Computed values

compound & space group & case & theory & remark & result \\
\hline
Ti$_3$SiN$_4$ & No. 221 & - & r2SCAN & - & net magnetic moment μ 0.0 μB per atom \\
Ca2CoZrO6 & P21/c & - & r²SCAN+U & - & maximum phonon frequency 772 cm-1; average phonon frequency 346 cm-1; Debye temperature Θ$_D$ based on the mean phonon frequency ⟨ω⟩ 665 K; maximum phonon gap width Δω$_{max}$ 105 cm-1; vibrational zero-point energy 64.4 meV/atom; specific heat at constant volume at 298 K 0.597 J/(g K) \\
Ga$_2$NiMg & No. 63 & - & r2SCAN & - & electrical resistivity along the a axis at 300 K 9.0 μΩ cm; electrical resistivity along the b axis at 300 K 18 μΩ cm; ρ$_c$(300 K) 8.7 μΩ cm \\
antiperovskite Sr3SnO & Pm-3m & O 1s core level, reference: IrO2, in space group 136 & r2SCAN & - & E$_B$ referred to the Fermi level 530.07 eV; BE shift 0.07 eV; initial-state BE shift -0.69 eV; final-state contribution to the CLS 0.76 eV \\
Er$_2$SiO$_4$Se & No. 57 & - & r2SCAN & - & root mean square displacement (RMSD) of Er along the crystallographic a axis at 298 K 0.069 angstrom; RMS atomic displacement (Er, b axis, 298 K) 0.067 angstrom; rms vibrational amplitude of erbium in the c direction at 298 K 0.080 angstrom; root mean square displacement (RMSD) of Si along the crystallographic a axis at 298 K 0.056 angstrom; RMS atomic displacement (Si, b axis, 298 K) 0.060 angstrom; rms vibrational amplitude of silicon in the c direction at 298 K 0.060 angstrom \\
Ag$_2$Ge$_3$Te$_4$ & No. 12 & - & r²SCAN and r²SCAN+rVV10 & has imaginary modes & electronic dielectric constant 31.6; refraction index 5.62; birefringence Δn 2.381; normal-incidence reflectivity from ε$_∞$ 0.487; optical polarizability 51.8 Å³ per formula unit; highest polar longitudinal optical phonon frequency 173 cm-1 \\
Eu$_2$BrClF$_2$ & No. 99 & at 600 K & r2SCAN & - & ω at 50% κ$_{ph}$ accumulation 45 cm-1; ω at 90% κ$_{ph}$ accumulation 215 cm-1 \\
2H-GaCuO$_2$ & No. 194 & at 300 K & r2SCAN & - & phononic part of the thermal conductivity for heat flow along the crystallographic a axis 24 W m-1 K-1; lattice thermal conductivity along the b axis 24 W m-1 K-1; c-axis lattice thermal conductivity 47 W m-1 K-1 \\